Calculations on 2H-aluminum nitride (uniaxially strained by +3% along [11-20], zero transverse strain) with DFT (r2SCAN) yield a hole effective mass m_h* harmonically averaged over directions of 0.668 m0, an energy relative to the unstrained structure of 11.28 meV atom⁻¹ and a uniaxial normal stress (compression negative) of 11.49 GPa. Calculations on Na2TaNbO6 (No. 83) with RPBE (remark: doubtful) yield a hole effective mass m_h* harmonically averaged over directions of 1.711 m0. With PBE+D3, we obtain for CsGeI3 (R3m) a hole effective mass m_h* harmonically averaged over directions of 0.137 m0. With DFT (PBEsol), we obtain for La2YAl3O9 (P4/mmm) (-0.75% biaxial strain in the (001) plane) (remark: doubtful) a hole effective mass m_h* harmonically averaged over directions of 0.933 m0. Calculations on SnGeO4 (No. 109) (biaxially strained by -1.5% in the (001) plane) with revPBE+D3 yield a hole effective mass m_h* harmonically averaged over directions of 1.416 m0, an energy relative to the unstrained structure of 4.429 meV atom⁻¹ and a direction-averaged in-plane stress σ_ip (positive for tension) of -4.261 GPa. With AM05, we obtain for SrAg2ZrSe4 (No. 35) a hole effective mass m_h* harmonically averaged over directions of 0.485 m0. With TASK, we obtain for RbMnSb (No. 129) (remark: doubtful) a hole effective mass m_h* harmonically averaged over directions of 0.600 m0. Calculations on pyrophanite (MnTiO3) (R-3) with DFT (PBE) yield a hole effective mass m_h* harmonically averaged over directions of 2.694 m0 and a max. atomic spin moment m_s of 4.306 μB. In experiments on it, the ordered moment is 4.55 μB (I, for Mn, neutron diffraction).